Simulation summary

According to HSE06 hybrid DFT, MnCr2Se4 (Fd-3m) has a calculated min. direct gap of 1.74 eV.

At the r2SCAN meta-GGA level, ZrGa3 (Pm-3m) shows a wavelength at the reflectance minimum of 530 nm and a reflectance at the local minimum of the reflection spectrum of 54 %.

At the r2SCAN meta-GGA level, Ti2Nb4Al3C3 (C2/c) shows a maximum ρλ over the transport axes of 34.7 ×10⁻¹⁶ Ω m².

At the r2SCAN+rVV10 level, Sr2PtBiN (P4/mmm) shows a nearest-neighbour Pt–N distance of 1.89 Å, a nearest-neighbour Sr–N distance of 2.86 Å and a nearest-neighbour Sr–Bi distance of 3.43 Å.

According to r2SCAN meta-GGA, LaZn2AsN (Cmcm) has a formation enthalpy of -0.71 eV/atom.

At the r2SCAN meta-GGA level, HfTiSi2 (Pmn21) shows an average QTAIM charge of Hf of 1.37 e, an average QTAIM charge of Ti of 1.25 e and an average QTAIM charge of Si of -1.31 e.

At the r2SCAN+rVV10 shifted to the HSE06 gap level, RbRe3Br10 (C2/m) shows a n(589 nm) at 26° from c of 2.44, a RI at 589 nm (along b) of 2.86 and a refractive index at 589 nm for light polarized at 28° to a of 2.87.

At the r2SCAN meta-GGA level, Zr2GaAl5 (Pbam) shows a DOS at the Fermi level of 0.44 per eV per atom.